Computed values

Compound  Space group  Case  Method  Remark  Result
NiSi₂  No. 225  F bound to the Ni vacancy, F-Si coordination number 2, one Si leaves its site to form the antisite Si_Ni, incl. vacancy formation, μ_F from F₂(g), μ_Ni from the pure element  r2SCAN+rVV10 on rescaled r2SCAN geometries  not checked against measurements  energy of solution ΔE_sol (ZPE not included) 1.28 eV; energy of solution corrected for zero-point vibrations using r2SCAN frequencies 1.30 eV
cubic La₂O₃  -  Ruᵢ defect, using elemental reference phases for the atomic chemical potentials  r2SCAN with HSE06 band edges  a lower state may be missing; not checked against measurements  defect formation energy with EF halfway between the VBM and CBM 2.40 eV; most stable charge state with the Fermi level at midgap 2 e
tetragonal GeO₂  -  La_Ge defect  DD-RSH-CAM  a charge may not be stable; this method missed its lab check on levels  no-phonon line energy for electron trapping by the defect in charge state 0 3.49 eV; reorganisation energy λ for electron capture by a centre of charge 0 1.62 eV; mean phonon energy ħω for electron capture at q = 0 74 meV; HR factor S, lower limit (e⁻ capture, charge state 0) 22.0; classical barrier height Eb for radiationless electron capture at defect charge 0 0.54 eV; Eem (radiative e⁻ capture, initial charge 0) 1.87 eV
substitutional gallium (Ga_Hf) near the interface in an amorphous HfO₂-on-InGa₃Zn₂O₈ stack, both layers amorphous  -  1.9 Å into the amorphous HfO2 from interface 1, at a site bonded to 6 O, Fermi level at the VBM of amorphous InGa3Zn2O8, against α-Ga and hcp Hf  HSE06  one site in one model; a hybrid's energy for a metal is a doubtful reference; not checked against measurements  formation energy for a defect charge of 0 6.95 eV; formation energy for a defect charge of -1 8.47 eV
β-phase Si₃N₄ (0001) surface functionalized with NH₂ at 6.0 groups/nm² and NH at 6.0 groups/nm²  -  etch step (*N)SiF3 + H(g) → *N• + SiHF3(g) (H• breaking the last Si-N back bond, from the Si side; once the site has reacted with 2 HF), cell area 1.50 nm²  r2SCAN+rVV10  the saddle covers only a later part of the step  Si-H distance at the transition state (a bond that the reaction forms) 1.48 Å; silicon–nitrogen separation in the transition state for the bond that breaks 2.33 Å
bare (100) face of TiN  -  C atom (bonded to 2 H, N and C; C-N 1.48 Å, C-C 1.52 Å; one of 3 alike) of intact adsorbed Hf(NEtMe)4, θ = 0.56 nm⁻²  r2SCAN ΔSCF on r2SCAN+rVV10 geometries  not checked against measurements  initial-state part of the C 1s shift (relative to C bonded to 2 H, N and C in gaseous Hf(NEtMe)4, after adding the adsorbate-free surface's work function) 0.64 eV
H/Si(110) (H-capped everywhere but the reacting site)  -  band of the symmetric Ge-H stretch of GeH3 bonded to Ge (mixed with the symmetric Ge-H stretch of GeH3 bonded to Si; one mode per cell) at the reacting site after the step Ge2H6(g) → GeH3* + GeH3* (at two bonded surface atoms (bare Si and bare Ge)), 1.3 nm² surface cell  PBEsol  not checked against measurements; the product may have lower forms; rough, from few k-points  IR intensity per cell summed over both in-plane directions 1.6 km/mol
InP  -  N_P-V_P associate, lowest-energy state along the hop path  PBEsol  a rival form or path lies close; the same calculation in r2SCAN missed its lab check  P_min (q = -1, EF at VBM), lowest principal value of the elastic dipole tensor Pij (P > 0 for expansion) -24.6 eV; P2 (principal elastic dipole components ordered P1 ≤ P2 ≤ P3, positive = expansive), q = -1, EF = E_VBM -23.5 eV; most positive principal value of the elastic dipole tensor for charge state -1, Fermi level pinned at the VBM (positive for an expansive defect) -13.9 eV
amorphous indium gallium zinc oxide with an atomic ratio of In:Ga:Zn = 2:3:1  -  Ga atom (bonded to 4 O; 3.64 Å from the defect) at interstitial H (charge +1; as a hydroxyl; nearest metals Ga at 2.5 Å, Ga at 2.6 Å, Ga at 2.6 Å, Zn at 2.7 Å and In at 2.8 Å)  LAK on r2SCAN geometries  such values missed their lab check; a learned potential made the glass  ⁷¹Ga QCC (C_Q) 15.6 MHz
rutile TiO₂  -  Ir_Ti defect, M_tot = 0 μ_B at q = -1, M_tot = 1 μ_B at q = -2  HISS  depends on the cell's size; the host also self-traps holes; such barriers missed their lab check, and real ones can be far lower  ΔEb for hole capture, q = -2 (classical, from potential energy curves along the configuration coordinate) 1.38 eV
wurtzite Al₀.₆₇Sc₀.₃₃N(0001) film sandwiched between two Pt(111) electrodes under short-circuit boundary conditions  -  film 8 cation layers thick, zigzag-chain ordering of the rarer cation, fcc Pt coherently strained to the film, abrupt monodomain model, top electrode's interface-facing metal layer fully substituted by Ta, P pointing away from the bottom interface  r2SCAN+rVV10  not checked against measurements  mean out-of-plane polar cation–anion displacement δz in the bulk crystal 0.50 Å
baddeleyite-type HfO₂  -  Ti_Hf-Fᵢ associate, charge -1, atom: O with 3 Hf at 2.10 to 2.19 Å and 1 Ti at 2.49 Å, 2.5 Å from the defect  r2SCAN  -  ground-state Bader charge of O -1.32 e; change in O Bader charge relative to the perfect crystal 0.03 e